Computed values

r2SCAN meta-GGA gives K2Li4O3 (P4/nmm) a shear modulus of 33 GPa and a Young's modulus of 79 GPa.
GGA-PBE predicts that MgZr2H6 (P-3m1, #164) has a bulk modulus of 104 GPa.
HSE06 hybrid DFT gives CaSnSe2 (R-3m) a volume of 27.2 Å³ per atom.
r2SCAN meta-GGA predicts that ordered Hf0.5Ti1.5B2C (P6_3/mmc, #194) (spin polarisation off) has a volume of 9.7 Å³ per atom.